| Formula | Space group | Functional | K0 [GPa] | measured |
|---|---|---|---|---|
| NbWO4 | Cmmm, no. 65 | PET-MAD-S 1.6 (machine-learned potential) | 254 | - |
| Ga3BAs4 | P-43m, no. 215 | PBEsol+D3 | 82 | - |
| A-type lutetium oxide | - | GGA-PBEsol | 163 | Lu2O3 (Mn2O3 type, Ia-3): bulk modulus 138.96 GPa (polycrystal, 293 K, isothermal, 96% dense, resonance) |
| Ga2CS | P3m1, no. 156 | GGA-PBE | 81 | - |
| Sc2O2Se | I4/mmm, no. 139 | DFT-LDA | 114 | - |
| Zr4AlInN2 | P-6m2, no. 187 | PET-OMAD-S (machine-learned potential) | 131 | - |
| GaAlAsSb | P3m1, no. 156 | PET-MAD-S 1.6 (machine-learned potential) | 56 | - |
| CoPdGeSi | P21 | PET-OMat-S (machine-learned potential) | 128 | - |
| In2Al2P3Sb | Pm, no. 6 | r2SCAN+rVV10 | 70 | - |
| 2H-silicon | - | EDIP (force field) | 100 | Si (diamond, Fd-3m): bulk modulus 98 GPa |
| CdMnTe2 | C2/m, no. 12 | MACE-MPA-0 (machine-learned potential) | 47 | Cd0.5Mn0.5Te (alloy, zincblende, F-43m): bulk modulus 40 GPa (ultrasonic) |
| BiScN2 | C2/m, no. 12 | PET-MAD-S 1.6+D3(BJ) (machine-learned potential) | 150 | - |
| PbGeO4 | Cmmm, no. 65 | SevenNet-l3i5+D3(BJ) (machine-learned potential) | 155 | - |
| BeCd3Zn2S6 | P3m1, no. 156 | GGA-PBEsol | 69 | - |
| simple cubic arsenic | - | PBE+D3(BJ) | 90 | As (R-3m): bulk modulus 63.1 GPa (298 K) |
| Hg6SSe5 | P3m1, no. 156 | GGA-PBEsol | 52 | - |
| HfZr3Si3Ge | Pm, no. 6 | PET-OMat-S (machine-learned potential) | 136 | - |
| MnZnS2 | Cm, no. 8 | MACE-MPA-0 (machine-learned potential) | 55 | - |
| Al3PAs2 | P3m1 | GGA-PBE | 72 | - |
| Ni2In3Al | Cmmm, no. 65 | PET-OMat-S (machine-learned potential) | 81 | - |
| CuZn2O3 | Cm, no. 8 | MACE-MPA-0 (machine-learned potential) | 123 | - |
| VNb2CN2 | C2, no. 5 | PET-MAD-S 1.6 (machine-learned potential) | 274 | - |
| Y3Al2InN6 | P31m, no. 157 | GGA-PBEsol | 133 | - |
| CaSnBi2 | P4/mmm, no. 123 | PET-OMAD-S (machine-learned potential) | 47 | - |